RPBE//rev-vdW-DF2 predicts that the reaction MoH(Cp)* → MoH* + (Cp)* on Si-terminated tetragonal MoSi2(112) (remark: this method puts whole depositions too far uphill; the surface itself rearranges) has a reaction energy relative to isolated adsorbed species, without coadsorbate interactions of 1.56 eV.

RPBE//rev-vdW-DF2 predicts that the reaction Co(Me-amd)* + H* → Co* + HMe-amd* on Si-terminated CoSi2(111) (HMe-amd: N,N'-dimethylacetamidine, Me-amd: N,N'-dimethylacetamidinate) (remark: this method puts whole depositions too far uphill) has a reaction energy relative to isolated adsorbed species, without coadsorbate interactions of 0.59 eV.

optB88-vdW//rev-vdW-DF2 gives the reaction SiI2CH3* → CH3* + SiI2* on Si-terminated TiSi(210) (axes b < c < a) (remark: not checked against measurements; a bond is so stretched that an adsorbate may be little more than its pieces) a reaction energy relative to isolated adsorbed species, without coadsorbate interactions of 0.64 eV.

optB88-vdW//rev-vdW-DF2 gives the cyclo[CCCHCHCH](a) → CCHCHCHC(a) step on a CoAl(110) slab with mixed Al–Co termination (remark: not checked against measurements) a reaction energy relative to isolated adsorbed species, without coadsorbate interactions of -1.12 eV.

r²SCAN+rVV10 predicts that the reaction Hf(NMe2)4 → C8H23HfN4* + H* (by C-H scission; Hf(NMe2)4 = tetrakis(dimethylamido)hafnium) at a full inhibitor layer of (dimethylamino)trimethylsilane (bound by SiMe3(NMe2) → SiC5H14N* + ½ H2; 1.8 per nm²) on clean platinum (111) surface (cell footprint 1.67 nm²) (remark: not checked against measurements) has an energy change of reaction from isolated reactants to adsorbed products of -0.28 eV.

PBE0-D3(BJ) on r²SCAN+rVV10 geometries predicts that the reaction Si-N + NH3 → Si-NH2 + H-N of one molecule with one Si-N bond in amorphous-phase Si2N2O (single typical site: bond length 1.75 Å, Si under attack with 4 N neighbors, departing N with 3 Si neighbors and angles to the bond of 90° and 151°) (remark: the same calculation in r2SCAN+rVV10 missed its lab check on reaction energies; a learned potential made the glass) has an E(product) − E(empty glass) − E(free molecule) of 1.87 eV.

optB88-vdW//r²SCAN+rVV10 predicts that the reaction O-H* + Ru(EtCp)2 → O-Ru(EtCp)* + EtCpH (Ru(EtCp)2 = bis(ethylcyclopentadienyl)ruthenium) at a full inhibitor layer of methanesulfonic acid (bound by MeSO3H + OH* → CH3SO3* + H2O; 3.4 per nm²), less one molecule per cell, on amorphous SiO2 with 4.1 OH/nm² (cell footprint 1.45 nm²) (remark: not checked against measurements; one patch of a glass that a learned potential made; the slab has a lower form) has an energy change of reaction from isolated reactants to adsorbed products of 0.61 eV and a ΔE_rxn (separated reactants → separated products) of 1.40 eV.

RPBE//rev-vdW-DF2 gives the reaction CH3C(CH3)OH* → CH3C(CH2)OH* + H* on Ir(111) (remark: not checked against measurements) a reaction energy relative to isolated adsorbed species, without coadsorbate interactions of -0.21 eV.

rev-vdW-DF2 predicts that the reaction CNH* → NH* + C* on Mo/N-terminated β-Mo2N(001) (remark: not checked against measurements; the program warned about an electronic state) has a reaction energy relative to isolated adsorbed species, without coadsorbate interactions of -1.17 eV.

rev-vdW-DF2 gives the reaction NO* → N* + O* on Mo(111) (remark: not checked against measurements) a reaction energy relative to isolated adsorbed species, without coadsorbate interactions of -2.73 eV.

r²SCAN+rVV10//rev-vdW-DF2 predicts that the decomposition of surface-bound CH3C(C)C(C)CH2 to surface-bound CH3C(C)C(C)CH and hydrogen adatom on Ru(10-11) (remark: not checked against measurements) has a reaction energy relative to isolated adsorbed species, without coadsorbate interactions of -0.06 eV.

RPBE//r²SCAN+rVV10 gives the etch step *HfF5 + HCl(g) → *HfF5-Cl + H (on 1 F) (HCl splitting its H-Cl bond) on m-HfO2(-111) fluorinated to 18.3 F per nm² (simulation cell with a 1.31 nm² cross-section parallel to the surface) (remark: not checked against measurements; other bonds change too; the product isn't quite the equation's; the surface is metastable, as it has a lower form) an energy of reaction, separated reactants to product of 0.73 eV.

r²SCAN+rVV10//rev-vdW-DF2 predicts that surface decomposition of CH3O* to CH3* + O* on the Si termination of tetragonal-phase WSi2(112) (remark: not checked against measurements; the surface itself rearranges) has a reaction energy relative to isolated adsorbed species, without coadsorbate interactions of -1.18 eV.

RPBE//rev-vdW-DF2 predicts that SiN(C(CH3)(NCH3))(CH3)* + Cl* formation from SiClN(C(CH3)(NCH3))(CH3)* on (110)-oriented, Ru/Si-terminated RuSi in its CsCl-type phase (remark: not checked against measurements) has a reaction energy relative to isolated adsorbed species, without coadsorbate interactions of 1.01 eV.

HSE06-D3(BJ)//r²SCAN+rVV10 predicts that the reaction Ge2H6 → GeH3* + GeH3* on bare Si(100) slab with buckled Si–Si dimers in p(2×2) periodicity (cell footprint 1.18 nm²) (remark: not checked against measurements; other bonds change too) has an E(adsorbed products) − E(separated reactants), with the surface annealed of -2.76 eV.

rev-vdW-DF2 predicts that the AlH2Br* → AlH2* + Br* step on the Al-terminated γ-TiAl(110) slab (remark: this method puts whole depositions too far uphill; a bond is so stretched that an adsorbate may be little more than its pieces) has a reaction energy relative to isolated adsorbed species, without coadsorbate interactions of 0.42 eV.

optB88-vdW//rev-vdW-DF2 gives TiF4* + H* → TiF3* + HF* on Al-terminated Al3Ti(110) (remark: this method puts whole depositions too far uphill) a reaction energy relative to isolated adsorbed species, without coadsorbate interactions of 2.32 eV.

optB88-vdW//rev-vdW-DF2 gives the reaction Ta(N(CH3)2)(NH3)* → Ta(N(CH3)2)(NH2)* + H* on N-terminated ε-TaN(10-11) (remark: this method puts whole depositions too far uphill) a reaction energy relative to isolated adsorbed species, without coadsorbate interactions of -1.56 eV.

optB88-vdW//r²SCAN+rVV10 gives the reaction [C3H9O3Si]* + HfCp(NMe2)3 → NMe2* + [C3H9O3Si]Hf(C5H5)(NMe2)2* (HfCp(NMe2)3 = (cyclopentadienyl)tris(dimethylamido)hafnium) at a full inhibitor layer of trimethoxy(phenyl)silane (bound by SiPh(OMe)3 → SiC9H13O3* + ½ H2; 1.3 per nm²) on bare W(110) (1.48 nm² cell) (remark: not checked against measurements; a product has no bond to the surface, and might desorb; other bonds change too) an energy change of reaction from isolated reactants to adsorbed products of -1.43 eV.

rev-vdW-DF2//r²SCAN+rVV10 predicts that the etch step (*N)2SnF2 + HCl(g) → (*N)SnClF2 + *NH (HCl breaking the Sn-N back bond; once the site has reacted with 1 HF; Sn in place of the reacting Si atom; the site also has a dative bond to *NH2) on β-Si3N4(0001) with 6.0 NH2 and 6.0 NH per nm² (1.50 nm² cell) (remark: not checked against measurements) has a relative energy of the product (separated reactants = 0) of -0.30 eV.

rev-vdW-DF2//r²SCAN+rVV10 predicts that the reaction BCl3 → BCl2* + Cl* on bare Si0.5Ge0.5(100) in the p(2×2) buckled-dimer reconstruction (cell footprint 1.22 nm²) (remark: not checked against measurements; one random arrangement of the alloy) has an energy change of reaction from isolated reactants to adsorbed products of -1.63 eV.

optB88-vdW//rev-vdW-DF2 predicts that the reaction CH3* → CH2* + H* on Al-terminated θ-CuAl2(001) precovered with 8.2 CH3 per nm² (1.46 nm² of surface per periodic cell) (remark: not checked against measurements; the surface itself rearranges; the layer rearranges into a higher form than its reference, and a lower one may exist) has a reaction energy relative to isolated adsorbed species, without coadsorbate interactions of 0.02 eV.

optB88-vdW//rev-vdW-DF2 predicts that scission of surface-bound Al(CH3)3 into surface-bound Al(CH3)2 and CH3 on Ni(111) (remark: this method puts whole depositions too far uphill) has a reaction energy relative to isolated adsorbed species, without coadsorbate interactions of -0.37 eV.

r²SCAN+rVV10//rev-vdW-DF2 predicts that dissociation of adsorbed SiBrCl2 into SiBrCl* and Cl* on Si-terminated NbSi2(10-12) (remark: not checked against measurements) has a reaction energy relative to isolated adsorbed species, without coadsorbate interactions of -0.41 eV.

rev-vdW-DF2 predicts that the reaction Ta((CH3)3CN)* → Ta(CH3C(CH2)(CH3)N)* + H* on Al-terminated Al3Ta(110) (remark: this method puts whole depositions too far uphill) has a reaction energy relative to isolated adsorbed species, without coadsorbate interactions of 0.59 eV.

r²SCAN+rVV10//rev-vdW-DF2 predicts that acac* → CH3C(O)CHC(CH2)O* + H* on the Cu(111) surface (acac: acetylacetonate) (remark: not checked against measurements) has a reaction energy relative to isolated adsorbed species, without coadsorbate interactions of 0.18 eV.

r²SCAN+rVV10//rev-vdW-DF2 gives the reaction CH3CH2CH3* → CH3CH2CH2* + H* on Si-terminated HfSi(210) (axes b < c < a) (remark: not checked against measurements) a reaction energy relative to isolated adsorbed species, without coadsorbate interactions of 0.63 eV.

PBE0-D3(BJ) on r²SCAN+rVV10 geometries gives the reaction Al-O + H2O → Al-OH + H-O of one molecule with one Al-O bond in amorphous-phase MgAl2O4 (single 1.83 Å bond picked for low TS energy, attacked Al 4-fold coordinated by O, leaving O 3-fold coordinated by Al with its other bonds at 112° and 131° to this one) (remark: the same calculation in r2SCAN+rVV10 missed its lab check on reaction energies; a learned potential made the glass; other bonds change too; the search is unsure in glasses with a metal; includes a lasting rearrangement of the glass) an E(product) − E(empty glass) − E(free molecule) of -0.53 eV.

optB88-vdW//rev-vdW-DF2 gives the reaction AlCpI* → Al(Cp)* + I* on Al/Ir-terminated IrAl(110) (remark: this method puts whole depositions too far uphill) a reaction energy relative to isolated adsorbed species, without coadsorbate interactions of -0.13 eV.

RPBE//rev-vdW-DF2 predicts that the decomposition of surface-bound CFO to surface-bound CF and oxygen adatom on Co(0001) (remark: not checked against measurements) has a reaction energy relative to isolated adsorbed species, without coadsorbate interactions of -0.32 eV.

r²SCAN+rVV10 predicts that the reaction O-H* + MoCl5 → O-MoCl4* + HCl at a full inhibitor layer of HCOOH (bound by HCOOH + OH* → CHO2* + H2O; 4.5 per nm²) on amorphous Al2O3 with 7.2 OH/nm² (cell footprint 1.11 nm²) (remark: not checked against measurements; one patch of a glass that a learned potential made; other bonds change too; the slab has a lower form) has an energy change of reaction from isolated reactants to adsorbed products of -0.22 eV and a ΔE_rxn (separated reactants → separated products) of 0.16 eV.

optB88-vdW//rev-vdW-DF2 predicts that dissociation of adsorbed CH3CH into CH3C* and H* on Si-terminated TaSi2(10-12) (remark: not checked against measurements) has a reaction energy relative to isolated adsorbed species, without coadsorbate interactions of -0.20 eV.